## SrSn2As2 (R-3m)
hybrid DFT (HSE06) results
calculated E<sub>g</sub>: 0.1 eV

## Sr<sub>2</sub>Zn<sub>2</sub>O(BO<sub>3</sub>)<sub>2</sub> (P-3)
hybrid DFT (HSE06) results
calculated E<sub>g</sub>: 4.4 eV

## ZrOS (R-3m)
r2SCAN+D4 results
calculated E<sub>g</sub>: 2.5 eV

## Ba2GaGeN (P21/m)
DFT (PBE) results
calculated E<sub>g</sub>: 0.0 eV